DFT results

crystal; case; method; remark; result
Cu (111), bare; "reaction [C4H10O3Si]H* + Ru(EtCp)2 → [C4H10O3Si]Ru(EtCp)* + EtCpH (Ru(EtCp)2 = bis(ethylcyclopentadienyl)ruthenium) at a full inhibitor layer of butyltrihydroxysilane (bound by Si(nBu)(OH)3 → SiC4H11O3* + ½ H2; 5.4 per nm²), less one molecule per cell,, in-plane cell area 1.48 nm², pressure of the gas 10 Pa"; transition-state theory on rev-vdW-DF2//r2SCAN+rVV10; "not checked against measurements; from a constrained structure, not a true saddle; the reference layer relaxed to a lower form; with estimated vibrations"; log10 of the first-order rate constant for reaction of the adsorbed species, in s⁻¹, at 250 °C -30.3
amorphous HfO2 surface with an OH density of 6.7 nm⁻²; "reaction O-H* + HfCpCl3 → O-Hf(C5H5)Cl2* + HCl (HfCpCl3 = trichloro(cyclopentadienyl)hafnium) at a full inhibitor layer of (dimethylamino)trimethylsilane (bound by SiMe3(NMe2) + H* → SiC3H9* + C2H7N; 2.5 per nm²), in-plane cell area 1.19 nm², pressure of the gas 10 Pa"; transition-state theory on HSE06-D3(BJ)//r2SCAN+rVV10; "not checked against measurements; from a constrained structure, not a true saddle; one patch of a glass that a learned potential made; with estimated vibrations"; "Arrhenius activation energy at 250 °C, relative to the adsorbed state 1.54 eV; log10 of the probability of reaction per gas-surface collision at 250 °C -13.6"